Task: estimate the HISS + one-dimensional multiphonon theory with HSE06 coupling result for the vacancy-Ge pair (Va_C–Ge_Si) in 4H-SiC (Si_h–C_k site pair, total magnetization 1 μ_B (q = +1) and 0 μ_B (q = 0)) (remark: a lower electronic state was found; from an extrapolated curve; other routes probably dominate; such values missed their lab check badly, and real capture can be far faster).
Answer: direct multiphonon capture cross-section at 300 K (electron capture at charge +1) 7.1e-18 cm²